Computed values

When SrAu2Ga2 (Fddd) is calculated with DFT-LDA (remark: doubtful: it includes the strain energy of another functional's geometry), the ΔE_f is -0.53 eV/atom.
When ZrB2C (R-3m) is calculated with DFT-LDA, the ΔE_f is -0.43 eV/atom.
When NaLiTiTeO6 (R3) is calculated with GGA-PBEsol, the ΔE_f is -2.07 eV/atom.
We ran MACE-MPA-0 (machine-learned potential) on Hf4CN2 (P1) (P1 order with 25% unlike pairs) and found that its ΔE_f is -1.35 eV/atom.
When ZrNbPd12Sb2 (I4/mmm) is calculated with r²SCAN, the ΔE_f is -0.49 eV/atom.
When Nb3CrAl2B2 (P3m1) is calculated with HSE, the ΔE_f is -0.28 eV/atom.
When Ge7Si (P-43m) is calculated with GGA-PBEsol, the ΔE_f is 0.01 eV/atom.
When Ba2Y2O4IBr (P4mm) is calculated with LAK (remark: doubtful: it includes the strain energy of another functional's geometry), the ΔE_f is -3.09 eV/atom.
When Pd2FeCo (Imm2) is calculated with RPA@PBEsol (remark: doubtful: it includes the strain energy of another functional's geometry), the ΔE_f is -0.06 eV/atom.
We ran rVV10 on SrPbPCl (Pmm2) and found that its ΔE_f is -0.95 eV/atom.
We ran PET-OMat-S (machine-learned potential) on Pd2PSb2Cl (P21) and found that its ΔE_f is -0.37 eV/atom.
We ran HSE on Rh2BiAsS2 (P21) and found that its ΔE_f is -0.67 eV/atom.
We ran r²SCAN on a two-dimensional (2D) nanosheet of AmOCl and found that its ΔE_f is -2.92 eV/atom.
When Ta2Nb2Ru5 (Immm) is calculated with PET-OMat-S (machine-learned potential), the ΔE_f is -0.19 eV/atom.
When CuInSe2 (Ima2) (Ima2 order) is calculated with GGA-PBEsol, the ΔE_f is -0.38 eV/atom. Experiment gives CuInSe2 (I-42d) a formation enthalpy of -200 kJ/mol.
We ran HSE on La6In2N (Fm-3m) (remark: doubtful: it includes the strain energy of another functional's geometry) and found that its ΔE_f is -0.65 eV/atom.
We ran SevenNet-l3i5 (machine-learned potential) on Co2Fe5Pd3 (P2/m) and found that its ΔE_f is -0.11 eV/atom.
When Pb3Si13 (R3m) is calculated with GGA-PBEsol, the ΔE_f is 0.26 eV/atom.
When Hf3CoO (Cmcm) is calculated with HSE, the ΔE_f is -1.17 eV/atom.
When WMo2Se6 (P-6m2) is calculated with SevenNet-l3i5 (machine-learned potential) (remark: doubtful: it includes the strain energy of another functional's geometry), the ΔE_f is -0.64 eV/atom.
When NbGeO4 (I-4) is calculated with GGA-PBEsol (remark: doubtful: two programs disagree under PBEsol), the ΔE_f is -1.89 eV/atom.
When CaLi4P2 (Cmmm) is calculated with GGA-PBEsol, the ΔE_f is -0.62 eV/atom.
We ran SevenNet-l3i5 (machine-learned potential) on PtNi4In (P-6m2) and found that its ΔE_f is -0.01 eV/atom.
When CrFe3 (R-3m) is calculated with DFT-LDA (remark: doubtful: it includes the strain energy of another functional's geometry), the ΔE_f is 0.06 eV/atom.